Calculated properties

amorphous multicomponent oxide with In, Ga and Zn cations in a mole ratio of 1:4:1, O atom (of a hydroxyl; neighbours Ga at 1.91 Å (which has 5 O), In at 2.22 Å (5 O), Ga at 2.30 Å (5 O); H at 1.022 Å; 1.02 Å from the defect) at interstitial H (charge +1; as a hydroxyl; nearest metals Ga at 2.3 Å, In at 2.5 Å, In at 2.5 Å, Ga at 2.6 Å and Ga at 2.8 Å), convolved with a 1 eV broadening function, energies calibrated on the observed peak of ZnO / r²SCAN with a full core hole (remark: not checked against measurements; a learned potential made the glass) / maximum cross-section σ_max of the 1st of 3 O K-edge absorption peaks 0.81 Mb / O K-edge XAS intensity at the top of peak 2 of 3 (as a cross section) 1.91 Mb / maximum cross-section of the 3rd of 3 peaks in the O K-edge absorption spectrum 0.31 Mb
(101)-oriented α-cristobalite SiO₂ with a single-silanol surface concentration of 4.9 × 10¹⁴ cm⁻², surface O atom (bonded to Si, and to Si of the adsorbate; 0.1 Å above the adsorbate-free surface's top heavy atom) beside the adsorbed product of the step O-SiH2(NHtBu)* + OH → O-SiH(NHtBu)(OH)* + H (earlier: SiH2(NHtBu)2 binds at O-H and loses NHtBu as tBuNH2), at a coverage of 0.61/nm² / HSE06 ΔSCF on r²SCAN+rVV10 geometries (remark: its lab check passed, but had no case like this; the product may have lower forms) / O 1s core ionization energy (relative to the vacuum level of the surface with no adsorbate, calibrated using one experimental peak) 537.83 eV / XPS chemical shift of O 1s from the substrate component -0.12 eV
amorphous-phase Si₂N₂O, reaction Si-N + H2S → Si-SH + H-N of one molecule with one Si-N bond, one 1.87 Å Si–N bond selected for low transition-state and low product energies, attacked Si with 1 O and 3 N neighbours, leaving N with 3 Si neighbours at 89° and 153° to the bond / r²SCAN+rVV10 (remark: this method missed its lab check on reaction energies; a learned potential made the glass) / ΔG_rxn (25 °C, each gas at 1 bar) -0.06 eV / ΔG_rxn (400 °C, each gas at 1 bar) 0.62 eV / ΔG_rxn (900 °C, each gas at 1 bar) 1.48 eV
Si₃N₄(0001) (β phase, clean surface), band of the torsion of CH3 bonded to N (mixed with the skeletal bend at Si bonded to three C and N; one mode per cell) at the reacting site after the step SiMe3(NMe2) → SiMe3* + NMe2*, 1.5 nm² per periodic cell / r²SCAN+rVV10 (remark: the product may have lower forms; less sure, as it couples to atoms that were held) / portion of the band attributable to the stated motion 40 %